Computed values

compound, method, remark, segregation energy relative to the most stable site in bulk Al (negative = favourable) [eV]
diffusive transport of oxygen along the Σ3[1-10](112) symmetric tilt GB in aluminum (fcc), r2SCAN, this method missed its lab check, -0.23